Computed values

VMo3N4 (space group P-3m1) (+2% biaxial strain in the (0001) plane) was studied in PET-OMat-S (machine-learned potential), where its volume equals 10 A^3/atom.
ZrTi5N4O6 (space group Cm) (+1% biaxial strain in the (001) plane) was studied in GGA-PBE, where its longest Zr–neighbour distance in the first coordination sphere equals 2.260 Å and its out-of-plane strain ε⊥ for the (001) orientation equals -0.614 %.
Within GGA-PBEsol, monoclinic silver(I) carbonate (+3% biaxial strain in the (100) plane) (remark: without LO-TO splitting) is found to have a maximum zone-center phonon frequency (no LO-TO splitting) of 1482 cm-1.
Within GGA-PBE, LaPt3B (space group P6/mmm) (+1.6% biaxial strain in the (0001) plane) is found to have a volume of 17 A^3/atom.
NbMnP (space group Pnma) (-3% uniaxial strain along [010]) was studied in MACE-MPA-0 (machine-learned potential), where its volume equals 13 A^3/atom.
SnPtS2Se2 (space group Pm) (+1.5% biaxial strain in the (001) plane) was studied in PBE+D3(BJ), where its longest Pt–neighbour distance in the first coordination sphere equals 2.515 Å and its out-of-plane strain ε⊥ for the (001) orientation equals -2.974 %.
IrMn (space group Cmmm) was studied in GGA-PBEsol (remark: not the ground state), where its N(E) within ~0.2 eV of EF equals 1.009 states/eV per atom, its average vF equals 4.392 10⁵ m/s, its spin polarization near EF equals 7.70 % and its maximum spin magnetic moment on a single atom equals 3.020 μB.
Within LDA, a sheet of VS2 (+1.5% uniaxial strain along a shortest lattice vector, other dimensions held) is found to have a net spin moment of 0.1 μB per atom.
FeNi3Si2 (space group P-3m1) (at 3 GPa) was studied in GGA-PBE, where its N(E) within ~0.2 eV of EF equals 0.564 states/eV per atom, its spin polarization near EF equals -7.15 % and its maximum spin magnetic moment on a single atom equals 0.932 μB.
α-Ga2O3 (space group R-3c) (+1.2% biaxial strain in the (0001) plane) was studied in HSE06@PBE, where its calculated band gap equals 4.3 eV. When unstrained Ga2O3 (α, corundum, R-3c) is measured, the band gap is 5.1 eV.
Within PET-OMAD-S+D3(BJ) (machine-learned potential), wurtzite cadmium(II) sulfide is found to have a bulk elastic modulus of 65 GPa. In the lab, CdS (P63mc) shows a bulk modulus of 61.5 GPa.
Au2AgIn (space group P-6m2) (at 0.5 GPa) was studied in PET-OMAD-S (machine-learned potential), where its volume equals 21 A^3/atom.